Computed values

Cleavage fracture on a (111) plane decorated with Mo_Ir substitutional defects in Ir in Fm-3m, cubic (3.91 Mo atoms/nm² (1 per 4 primitive surface cells), charge-neutral supercell, cleaved between atomic layers 2.22 Å apart) was studied in RPBE on rescaled r²SCAN geometries (remark: the same calculation in r2SCAN missed its lab check), where its change in relaxed work of separation per Mo atom (bulk-to-surface segregation energy, negative if embrittling) equals 0.41 eV and its relative change in relaxed cleavage energy compared with the pristine crystal equals 6.0 %.